Calculated properties

[PBEsol+SOC] tetragonal PbAl2S4 [#97]: elastic stiffness constant C13 = 23.24 GPa, elastic stiffness constant C33 = 127.0 GPa, elastic stiffness constant C44 = 25.17 GPa, isotropic Poisson ratio (VRH) = 0.268, vL (polycrystal) = 4.278 km/s, vt (polycrystal) = 2.409 km/s
[DFT-PBEsol] trigonal AgAuTe2 [#156]: elastic stiffness constant C13 = 55.87 GPa, elastic stiffness constant C33 = 100.0 GPa, elastic stiffness constant C44 = 8.51 GPa, unscreened plasma energy averaged over polarisation directions = 4.553 eV, Drude plasma frequency for light polarized in the basal plane = 4.732 eV, bare c-axis plasma frequency ωp,c = 4.173 eV
[vdW-DF2] BaMgAsBr [P4/nmm]: elastic stiffness constant C13 = 18.97 GPa, elastic stiffness constant C33 = 41.48 GPa, elastic stiffness constant C44 = 9.64 GPa, isotropic Poisson ratio (VRH) = 0.313, vL (polycrystal) = 3.333 km/s, vt (polycrystal) = 1.740 km/s
[HISS] MgBeHg2S4 [I-42m]: elastic stiffness constant C13 = 61.01 GPa, elastic stiffness constant C33 = 89.61 GPa, elastic stiffness constant C44 = 37.39 GPa, isotropic Poisson ratio (VRH) = 0.333, vL (polycrystal) = 4.460 km/s, vt (polycrystal) = 2.233 km/s
[DFT-PBEsol] tetragonal LiLa2CuO2S2 [#115]: elastic stiffness constant C13 = 54.90 GPa, elastic stiffness constant C33 = 104.1 GPa, elastic stiffness constant C44 = 41.73 GPa, isotropic Poisson ratio (VRH) = 0.265, vL (polycrystal) = 5.070 km/s, vt (polycrystal) = 2.868 km/s
[DFT-PBEsol] rhombohedral NaMg4Sb3 [#166]: elastic stiffness constant C13 = 14.57 GPa, elastic stiffness constant C33 = 41.08 GPa, elastic stiffness constant C44 = 17.73 GPa, isotropic Poisson ratio (VRH) = 0.242, vL (polycrystal) = 3.972 km/s, vt (polycrystal) = 2.317 km/s
[DFT-PBEsol] rhombohedral BaSrCuGe [#160]: elastic stiffness constant C13 = 6.97 GPa, elastic stiffness constant C33 = 30.69 GPa, elastic stiffness constant C44 = 1.84 GPa, unscreened plasma energy averaged over polarisation directions = 2.461 eV, Drude plasma frequency for light polarized in the basal plane = 2.808 eV, bare c-axis plasma frequency ωp,c = 1.547 eV
[DFT-HSE06] tetragonal IrPt2Pd [#123]: elastic stiffness constant C13 = 234.4 GPa, elastic stiffness constant C33 = 324.2 GPa, elastic stiffness constant C44 = 108.4 GPa, isotropic Poisson ratio (VRH) = 0.359, vL (polycrystal) = 4.394 km/s, vt (polycrystal) = 2.063 km/s
[DFT-PBEsol] tetragonal ScGaAl2N4 [#99]: elastic stiffness constant C13 = 154.0 GPa, elastic stiffness constant C33 = 391.3 GPa, elastic stiffness constant C44 = 213.2 GPa, isotropic Poisson ratio (VRH) = 0.202, vL (polycrystal) = 9.616 km/s, vt (polycrystal) = 5.876 km/s
[DFT-HSE06] tetragonal CdNbPd2 [#123]: elastic stiffness constant C13 = 120.6 GPa, elastic stiffness constant C33 = 215.0 GPa, elastic stiffness constant C44 = 82.67 GPa, isotropic Poisson ratio (VRH) = 0.321, vL (polycrystal) = 4.754 km/s, vt (polycrystal) = 2.439 km/s
[DFT-PBEsol] Na2SrSnCl6 [R3]: elastic stiffness constant C13 = 17.73 GPa, elastic stiffness constant C33 = 26.28 GPa, elastic stiffness constant C44 = 10.22 GPa, isotropic Poisson ratio (VRH) = 0.346, vL (polycrystal) = 3.439 km/s, vt (polycrystal) = 1.667 km/s
[DFT-PBEsol] LaSc2Ga2N5 [R-3m]: elastic stiffness constant C13 = 105.7 GPa, elastic stiffness constant C33 = 372.4 GPa, elastic stiffness constant C44 = 57.61 GPa, isotropic Poisson ratio (VRH) = 0.359, vL (polycrystal) = 6.484 km/s, vt (polycrystal) = 3.044 km/s